1. RbLa2ThSb2Te2 (space group R-3m): r2SCAN+rVV10 ρ_calc 6.21 g/cc, energy relative to the most stable decomposition products 15 meV per atom, crystal binding energy relative to isolated atoms 4.80 eV/atom, DOS(EF) 0.25 per eV per atom
2. Tl₂Ti₂O₅ (space group No. 12): r2SCAN+U+rVV10 ρ_calc 6.75 g/cc, energy relative to the most stable decomposition products 45 meV per atom
3. RbAsS6 (space group Pmn21): r2SCAN+rVV10 ρ_calc 2.67 g/cc, crystal binding energy relative to isolated atoms 3.15 eV/atom
4. CdPd₇BrF₁₅ (space group No. 146): r2SCAN0 ρ_calc 6.38 g/cc
5. Zr4Pt7Zn5 (space group P-43m): r2SCAN+rVV10 ρ_calc 13.06 g/cc, energy relative to the most stable decomposition products 101 meV per atom, crystal binding energy relative to isolated atoms 5.51 eV/atom, DOS(EF) 0.47 per eV per atom
6. UAu2Al2 (space group P4/nmm): r2SCAN ρ_calc 11.43 g/cc, energy relative to the most stable decomposition products -54 meV per atom, crystal binding energy relative to isolated atoms 4.43 eV/atom, DOS(EF) 0.62 per eV per atom
7. KCr₂O₄ (space group No. 11): r2SCAN+U ρ_calc 3.70 g/cc, DOS(EF) 0.438 per eV per atom
8. TlBaZr₂O₆ (space group No. 225): r2SCAN ρ_calc 7.04 g/cc, energy relative to the most stable decomposition products 126 meV per atom, crystal binding energy relative to isolated atoms 6.18 eV/atom, DOS(EF) 0.22 per eV per atom
9. Cs₂Mg₂CoSb₃O₁₂ (space group No. 2): r2SCAN ρ_calc 5.01 g/cc, energy relative to the most stable decomposition products 16 meV per atom, crystal binding energy relative to isolated atoms 4.46 eV/atom
10. Na₃Li₃Sb₂ (space group No. 156): r2SCAN+rVV10 ρ_calc 2.88 g/cc, energy relative to the most stable decomposition products 24 meV per atom, crystal binding energy relative to isolated atoms 2.37 eV/atom
11. CaAl₄O₇ (space group No. 63): r2SCAN ρ_calc 3.88 g/cc, energy relative to the most stable decomposition products 101 meV per atom, crystal binding energy relative to isolated atoms 6.25 eV/atom; vs experiment: CaAl4O7 (grossite, C2/c): density 2.88 g/cm³ (calculated from X-ray cell)
12. Y₃MgN (space group No. 221): r2SCAN ρ_calc 4.36 g/cc, energy relative to the most stable decomposition products 2 meV per atom, crystal binding energy relative to isolated atoms 4.60 eV/atom, DOS(EF) 0.78 per eV per atom